Simulation summary

BMg$_{2}$O$_{5}$Rh (space group Pbam, orthorhombic) / r²SCAN shifted to the HSE06 gap / refractive index at 589 nm (along a) 1.98 / refractive index at 589 nm (along b) 1.95 / refractive index at 589 nm (along c) 2.11
Mg$_{3}$O$_{12}$Si$_{4}$ (space group Cc, monoclinic) / r²SCAN+rVV10 shifted to the HSE06 gap / refractive index at 589 nm (at 30° from a) 1.53 / refractive index at 589 nm (along b) 1.55 / refractive index at 589 nm (at 24° from c) 1.57